| crystal | system | method | remark | result |
|---|---|---|---|---|
| a-GeSe | one H2 molecule, at one cell's bottleneck, in a ring of 11 Ge and 5 Se atoms, centred 2.08 Å from the nearest atom of the undisturbed glass, closest contact H to Se 2.41 Å | r²SCAN+rVV10 | not checked against measurements; a learned potential made the glass | gas permeation barrier, taken as the maximum insertion energy along the easiest path through the glass with respect to the free gas 0.74 eV; percolation barrier for diffusion through the glass, measured from the deepest site 0.75 eV; change in the permeation barrier due to zero-point motion 0.10 eV |
| amorphous multicomponent oxide with In, Ga and Zn cations in a mole ratio of 4:1:1 | In atom (with a share of the trapped electrons; neighbours O at 2.12, 2.19, 2.24 and 2.30 Å; nearest metal Zn at 2.99 Å; 5.56 Å from the defect) at interstitial H (charge -1; as a hydroxyl; nearest metals In at 2.4 Å, Ga at 2.5 Å, In at 2.5 Å, In at 2.6 Å and Zn at 2.7 Å) | LAK ΔSCF on r²SCAN geometries | not checked against measurements; a learned potential made the glass; it may ionize in a larger cell; metals trap two of the electrons, and in HSE06 such forms are almost never as stable as charge +1; includes a lasting rearrangement of the glass; without the cell's charged background, about 0.2 eV higher per unit of positive charge | In 3d BE shift vs. mean In BE of the defect-free film -0.76 eV |